Calculations on Ge3Mo4S11 (P3) with HSE yield a calculated minimum direct energy gap of 2.24 eV.

Calculations on cubic double perovskite Ba2ZnReO6 with HSE yield a calculated minimum direct energy gap of 1.38 eV.